Calculated properties

Formula	Space group	System	observed	Method	Remark	Result
ordered Hf0.5Zr0.5O2	I-4m2	(100) surface plane, 8.0 Å thick film	-	HSE06@PBE	-	calculated energy band gap 5.92 eV
β-PbO	Pbcm	sheet, 1 layer	-	PBE+D3(BJ)	-	formation energy per atom -1.03 eV/atom
Hf2CoNi3Si4	C222	-	-	DFT-PBEsol	-	formation energy per atom -0.83 eV/atom
GST124	R3m	two-dimensional crystal, thickness 1 layer	-	rev-vdW-DF2	doubtful	CBM depth below vacuum 4.39 eV
bcc molybdenum	-	(001) surface plane, 7.8 Å thick film	work function 4.53 eV (bcc, single crystal, (001) face)	r2SCAN+rVV10	-	E_vac − EF 4.04 eV
Li2BiNbO6	R-3	(11-20) surface, 7.7 Å film	-	DFT (LDA)	-	specific surface energy 1.33 J/m²
trigonal tellurium	-	neutral point defect V_Te, 27 atoms/cell	-	DFT-PBEsol	doubtful	average outward movement of the atoms coordinating the defect site -0.610 Å
Fe2CoNiB2	Fmm2	(110) surface plane, 7.1 Å thick film	-	DFT-r2SCAN	-	total magnetic moment per atom 1.08 Bohr magnetons per atom
ScIn2Y3Al6N12	P31m	-	-	AM05	-	directional harmonic mean hole mass ⟨1/mh*⟩⁻¹ 1.243 m_e
La3YAl4O12	Im-3m	-	-	MACE-MPA-0 (machine-learned potential)	-	ω_max(Γ) of the simulation cell 715.0 cm⁻¹
InGaZnO4	R3m	(11-20) surface, 6.6 Å film	-	PET-MAD-S 1.6 (machine-learned potential)	-	specific surface energy 1.22 J/m²
Na2MgMn3O8	R-3m	-	-	PET-OMat-S (machine-learned potential)	-	isotropic shear modulus μ (Hill approximation) 47.79 GPa; Hill Young's modulus EH 125.4 GPa; elastic tensor component C11 194.7 GPa; elastic tensor component C12 70.44 GPa; elastic tensor component C13 68.12 GPa; elastic tensor component C33 196.0 GPa
BiP2V3C6	-	two-dimensional crystal	-	DFT-PBEsol	doubtful	CBM depth below vacuum 5.70 eV
ordered ZnTe0.25Se0.75	P-43m	point defect S_Te, 1-in-4 replacement	-	DFT-PBE	-	ΔE_sub -0.80 eV
TiSnSe4	-	two-dimensional crystal	-	DFT-PBEsol	-	E_vac − EF 5.76 eV
zinc silicon nitride	R-3m	(11-20) surface plane, 7.1 Å thick film	-	DFT-PBEsol	-	specific surface energy 2.37 J/m²